Simulation summary

Crystal & Space group & Case & Functional & Result & experiment \\
\hline
Hg3Zn2Te5 & Cm & - & Stillinger-Weber (force field) & volume per atom 31.4 Å³ per atom & - \\
As2S2Se & R3m & - & HSE06+D3(BJ) & volume per atom 19.9 Å³ per atom & - \\
CdSn2Se3 & I4/mmm & - & LDA & density of electronic states g(E) within roughly 0.2 eV on either side of the Fermi level 0.142 states/eV per atom & - \\
NaSbTe2 & R3m & - & PET-OMat-S (machine-learned potential) & elastic stiffness coefficient c44 7.13 GPa; Poisson's ratio from the Hill-averaged bulk and shear moduli 0.327; longitudinal wave speed c_L in a polycrystal 2.995 km s⁻¹; polycrystalline transverse sound velocity 1.519 km s⁻¹; Θ_D (elastic) 158.2 K & - \\
Ca8Te3SeF8 & C2/m & - & HSE12s & calculated min. direct gap 2.464 eV & - \\
Cd4ZnSe5 & I-4 & (001) in-plane biaxial strain of -2.4% & GGA-PBEsol & calculated band gap E_g 0.54 eV & - \\
MoSi2 & Pnma & - & PET-OMat-S (machine-learned potential) & formation energy -0.44 eV atom⁻¹ & MoSi2 (phase not stated): formation enthalpy -31.4 kcal/mol (298 K, listed as formation energy) \\
Cs4Mg2SnSi & Amm2 & - & PBEsol+D3(BJ) & volume per atom 40.0 Å³ per atom & - \\
Nb3Se2Te4 & P-6m2 & - & r2SCAN+rVV10 & density of electronic states g(E) within roughly 0.2 eV on either side of the Fermi level 0.997 states/eV per atom & - \\
TiNb2Pt4Al & R-3m & - & HSE & lowest zone-center optical phonon frequency (negative if imaginary) 46.96 cm-1 & - \\
Sr2NiPtO6 & P-3m1 & - & LDA+U & volume per atom 12.4 Å³ per atom & - \\
AlSb2GaN4 & I-4 & - & GGA-PBEsol & reflectivity R(λ = 589 nm) 34.54 %; n at 589 nm 1.693; optical constant k at λ = 589 nm 1.759; n at 193 nm 1.606; optical constant k at λ = 193 nm 1.905 & - \\